DFT results

1. BaMnAlIn$_2$ [P4/mmm, tetragonal]: DFT-PBEsol (remark: doubtful: the cell and its end members may not have kept one structure) energy relative to the composition-weighted average of BaMnAl$_3$ and BaMnIn$_3$ in their Pm$\bar{3}$m forms 24.46 meV/atom